Computed values

ωB97M-V//r2SCAN+rVV10 predicts that SiMe4 adsorbed on bare Si(100), with buckled dimers (p(2×2)) (coverage 0.85 per nm², intact) (remark: the same calculation in r2SCAN+rVV10 missed its lab check) has an adsorption energy (negative if bound) of -0.60 eV.
r2SCAN+rVV10//rev-vdW-DF2 gives BH3 adsorbed on Mo(110) already carrying 10.7 F adatoms per square nanometre (1.12 nm² cell) (remark: the same calculation in rev-vdW-DF2 missed its lab check on clean surfaces; the layer rearranges into a higher form than its reference, and a lower one may exist; the layer has a lower arrangement that the search missed) an adsorption energy (negative if bound) of -2.69 eV and a change in adsorption energy from the clean surface (positive if weaker) of 0.49 eV.
ωB97M-V//r2SCAN+rVV10 predicts that FeCp2 adsorbed on α-cristobalite SiO2(101) with 4.9 single silanols per nm² (coverage 0.61 per nm², intact) (remark: the same calculation in r2SCAN+rVV10 missed its lab check) has an adsorption energy (negative if bound) of -0.75 eV.
optB88-vdW//rev-vdW-DF2 gives CH3CH2CHCH2 on Ru(10-11) (remark: the same calculation in rev-vdW-DF2 missed its lab check) an adsorption energy (negative if bound) of -1.63 eV and a formation energy (against CH4(g) and H2(g)) of 1.80 eV.